Crystal & Space group & Method & States at the Fermi level [per eV per atom] \\
\hline
Au4Sn2Sb & P21/m & r²SCAN & 0.42 \\
CoGaSn & I4/mmm & r²SCAN & 0.34 \\
Y3CAs & Cmcm & r²SCAN & 0.44 \\
Ru2GaAl & P4/mmm & r²SCAN & 0.80 \\
Ba3Zn2Bi4 & C2/m & r2SCAN+rVV10 & 0.16 \\
CuGa3 & Immm & r²SCAN & 0.32 \\
CaNi4In & F-43m & r²SCAN & 0.59 \\
Y3Fe6CoNi2 & R-3m & r²SCAN & 0.57 \\
MgNb3Ru4 & I4/mmm & r²SCAN & 0.41 \\
Sc3Ni8Ga & R3m & r²SCAN & 0.84 \\
NiPu2ZrS5 & Cmc21 & r²SCAN & 0.093 \\
UNi2P2 & I4/mmm & r²SCAN & 0.48 \\
NbVMoRu & F-43m & r²SCAN & 0.38 \\
Ta4CoCu & P4/mcc & r²SCAN & 1.00 \\
Cs2Pd2Au & R-3m & r2SCAN+rVV10 & 0.52 \\
BaCo2Al5 & Immm & r²SCAN & 0.48 \\